Simulation summary

amorphous Si3N4 with 4.3 NH2 and 4.3 NH per nm², RuO4 adsorbed on a full inhibitor layer of trichloro(propyl)silane (bound by Si(nPr)Cl3 + H* → SiC3H7Cl2* + HCl; 2.6 per nm²), less one molecule per cell,, 1.16 nm² cell by transition-state theory on HSE06-D3(BJ)//r2SCAN+rVV10 (remark: not checked against measurements; one patch of a glass that a learned potential made; the slab has a lower form; with estimated vibrations) => Arrhenius activation energy of molecular desorption at 250 °C 0.38 eV, log10 k_des (k_des in s⁻¹) for desorption of the intact molecule at 150 °C 10.8, log10 k_des (k_des in s⁻¹) for desorption of the intact molecule at 250 °C 11.7, log10 k_des (k_des in s⁻¹) for desorption of the intact molecule at 350 °C 12.3